Computed values

We ran r²SCAN on ScIn(BO3)2 [R-3] and found that its static k value is 10.8.